Compound; System; Theory; Remark; Result
InN (P63mc) with Ge on 2.78% of the In sites (8.9×10²⁰ cm⁻³); periodic array of neutral dopants, at the undoped r2SCAN lattice, no spin-orbit coupling; r²SCAN; the same calculation in HSE06 missed its lab check; "Fermi level above the valence band edge 1.609 eV; rise of the absorption edge 1.700 eV; optical effective mass of the electrons 0.426 m_e; unscreened plasma energy 1.70 eV"
Te_P-doped InAlP2 (P-4m2) at 6.25% site fraction, 1.4×10²¹ Te/cm³; ordered alloy phase, periodic dopants in the neutral charge state, undoped r2SCAN lattice vectors, spin-orbit effects omitted; LAK on r2SCAN geometries; "the same calculation in HSE06 missed its lab check; the sampled k-points may miss some valleys"; "Fermi level above the valence band edge 2.618 eV; optical effective mass of the electrons 0.476 m_e; unscreened plasma energy 1.99 eV"
ZnO:Bi (P6_3mc, N_Bi = 5.9×10²⁰ cm⁻³, substitutional on 1.39% of the Zn sublattice); non-SOC calculation, ordered array of neutral impurities, host at its undoped r2SCAN lattice constants; TASK on r2SCAN geometries; the same calculation in HSE06 missed its lab check; "Fermi level above the valence band edge 2.886 eV; rise of the absorption edge 0.912 eV; optical effective mass of the electrons 0.424 m_e; unscreened plasma energy 1.38 eV"
Te-site-doped CdTe (F-43m) with 4.5×10²⁰ Br atoms per cm³ (3.12% of that sublattice); neutral dopants in a periodic supercell, lattice constants fixed at the undoped r2SCAN+rVV10 values, without SOC; LAK on r2SCAN geometries; "the same calculation in HSE06 missed its lab check; the Fermi level is uncertain; the sampled k-points may miss some valleys"; "Fermi level above the valence band edge 2.276 eV; rise of the absorption edge 0.978 eV"
B-site-doped BAs (F-43m) with 5.7×10²⁰ Ge atoms per cm³ (1.56% of that sublattice); non-SOC calculation, ordered array of neutral impurities, host at its undoped r2SCAN lattice constants; LAK on r2SCAN geometries; the same calculation in HSE06 missed its lab check; "Fermi level above the valence band edge 1.824 eV; optical effective mass of the electrons 0.339 m_e; unscreened plasma energy 1.52 eV"
Zn-site-doped InGaZnO4 (R3m, B/(B + Zn) = 6.25 at.%, N_B = 7.7×10²⁰ cm⁻³); layered Ga/Zn ordering, periodically repeated neutral impurities of Cs symmetry, r2SCAN lattice of the pure host crystal, spin-orbit coupling not included; r²SCAN; "the same calculation in HSE06 missed its lab check; another form is close in energy, and other methods may prefer it"; "Fermi level above the valence band edge 2.723 eV; rise of the absorption edge 0.983 eV; optical effective mass of the electrons 0.395 m_e; unscreened plasma energy 1.64 eV"
In2O3 (Ia-3) with Si on 1.56% of the In sites (4.8×10²⁰ cm⁻³); periodic array of neutral dopants, site beside 6 O, at the undoped r2SCAN lattice, site symmetry -3, no spin-orbit coupling; LAK on r2SCAN geometries; "the same calculation in HSE06 missed its lab check; another form is close in energy, and other methods may prefer it"; "Fermi level above the valence band edge 2.682 eV; rise of the absorption edge 0.774 eV; optical effective mass of the electrons 0.336 m_e; unscreened plasma energy 1.40 eV"
As-site-doped AlAs (F-43m) with 3.4×10²⁰ Se atoms per cm³ (1.56% of that sublattice); non-SOC calculation, ordered array of neutral impurities, host at its undoped r2SCAN lattice constants; HSE06 on r2SCAN geometries; this method missed its lab check; "Fermi level above the valence band edge 2.288 eV; optical effective mass of the electrons 0.363 m_e; unscreened plasma energy 1.14 eV"
MgZnO2 (Pmc21) with 6.25% of the Zn sites occupied by Ce (1.3×10²¹ cm⁻³); ordered alloy phase, periodic dopants in the neutral charge state, undoped r2SCAN lattice vectors, spin-orbit effects omitted; LAK on r2SCAN geometries; the same calculation in HSE06 missed its lab check; "Fermi level above the valence band edge 3.953 eV; rise of the absorption edge 1.110 eV; optical effective mass of the electrons 0.553 m_e; unscreened plasma energy 1.82 eV"
cerium-doped α-Ga2O3 (R-3c), 6.25% Ga-site substitution, 2.6×10²¹ cm⁻³; non-SOC calculation, ordered array of neutral impurities, host at its undoped r2SCAN lattice constants; LAK on r2SCAN geometries; "the same calculation in HSE06 missed its lab check; the band is ill-defined, so it's taken as rigid; dopant states pin the Fermi level, so the carrier count is an estimate"; Fermi level above the valence band edge 4.339 eV
SrTiO3 in the cubic Pm-3m structure with 6.25% of the Sr atoms replaced by Ce (1.0×10²¹ cm⁻³); non-SOC calculation, ordered array of neutral impurities, host at its undoped r2SCAN lattice constants; r²SCAN; "the same calculation in HSE06 missed its lab check; forms that distort the whole host were lower"; "Fermi level above the valence band edge 2.556 eV; optical effective mass of the electrons 0.752 m_e; unscreened plasma energy 1.39 eV"
α-Ga2O3 (R-3c) with Hf on 1.56% of the Ga sites (6.5×10²⁰ cm⁻³); periodic array of neutral dopants, at the undoped r2SCAN lattice, no spin-orbit coupling; r²SCAN; the same calculation in HSE06 missed its lab check; "Fermi level above the valence band edge 4.433 eV; optical effective mass of the electrons 0.378 m_e; unscreened plasma energy 1.54 eV"
Sb-site-doped GaSb (F-43m) with 2.7×10²⁰ Se atoms per cm³ (1.56% of that sublattice); neutral dopants in a periodic supercell, lattice constants fixed at the undoped r2SCAN+rVV10 values, without SOC; LAK on r2SCAN geometries; "the same calculation in HSE06 missed its lab check; the sampled k-points may miss some valleys"; "Fermi level above the valence band edge 1.097 eV; rise of the absorption edge 0.374 eV; optical effective mass of the electrons 0.166 m_e; unscreened plasma energy 1.51 eV"
S-substituted GaP (F-43m, P-site dopant fraction 6.25%, dopant concentration 1.5×10²¹ cm⁻³); non-SOC calculation, ordered array of neutral impurities, host at its undoped r2SCAN lattice constants; LAK on r2SCAN geometries; "the same calculation in HSE06 missed its lab check; the sampled k-points may miss some valleys"; "Fermi level above the valence band edge 2.563 eV; optical effective mass of the electrons 0.442 m_e; unscreened plasma energy 2.19 eV"
S-substituted AlP (F-43m, P-site dopant fraction 6.25%, dopant concentration 1.5×10²¹ cm⁻³); non-SOC calculation, ordered array of neutral impurities, host at its undoped r2SCAN lattice constants; HSE06 on r2SCAN geometries; this method missed its lab check; "Fermi level above the valence band edge 2.819 eV; optical effective mass of the electrons 0.433 m_e; unscreened plasma energy 2.20 eV"
substitutionally W-doped MgZnO2 (Pmc21), W_Mg on 3.12% of the Mg sites, 6.6×10²⁰ cm⁻³; ordered alloy, neutral dopant supercell, cell not relaxed after doping (undoped r2SCAN lattice), m site, no spin-orbit; TASK on r2SCAN geometries; "the same calculation in HSE06 missed its lab check; another form is close in energy, and other methods may prefer it"; "Fermi level above the valence band edge 4.371 eV; rise of the absorption edge 0.592 eV; optical effective mass of the electrons 0.504 m_e; unscreened plasma energy 1.35 eV"